First-principles data

With HSE06, we obtain for the Pt_Si–S_Si complex in c-silicon (charge +1, spin 1/2, about C1 symmetry, nucleus: Si with 3 Si at 2.34 to 2.37 Å and 1 Pt at 2.35 Å, 2.35 Å from the atom with the most spin) (remark: rough, as it's sensitive to the k-mesh; the isotropic part lacks core polarization) an isotropic ²⁹Si hyperfine parameter A_iso of -117 MHz and a ²⁹Si dipolar hyperfine coupling T (A∥ = a_iso + 2T) of -22.0 MHz.

Calculations on Fe_Si in 3C-silicon carbide (F-43m) (3C polytype, charge +2, spin 1, about Td symmetry, nucleus: Si with 4 C at 1.87 to 1.92 Å, 3.11 Å from the atom with the most spin, mean of 12 alike) with r²SCAN on HSE06 geometries (remark: may be spin-contaminated; the isotropic part lacks core polarization) yield an isotropic ²⁹Si hyperfine parameter A_iso of -12.3 MHz and a ²⁹Si dipolar hyperfine coupling T (A∥ = a_iso + 2T) of -1.44 MHz.